{"compound": "LaNaOTe", "space_group": "P4/nmm, No. 129", "method": "r2SCAN", "minimum optical phonon frequency ω_min at the Γ point (imaginary modes negative) [cm⁻¹]": 56.36, "mean high-frequency relative permittivity": 5.465, "long-wavelength index of refraction (isotropic average)": 2.338, "refractive index difference n_e − n_o": -0.098}
{"compound": "LaHCl₂", "space_group": "R3m, No. 160", "method": "rVV10", "minimum optical phonon frequency ω_min at the Γ point (imaginary modes negative) [cm⁻¹]": 146.4}
{"compound": "ScYPt2", "space_group": "Amm2", "method": "PET-MAD-S 1.6 (machine-learned potential)", "minimum optical phonon frequency ω_min at the Γ point (imaginary modes negative) [cm⁻¹]": 75.84}
{"compound": "CsZn₄BiAs₂", "space_group": "P4/mmm, No. 123", "system": "[001] axis strained uniaxially by -1%", "method": "PBEsol", "minimum optical phonon frequency ω_min at the Γ point (imaginary modes negative) [cm⁻¹]": -42.64}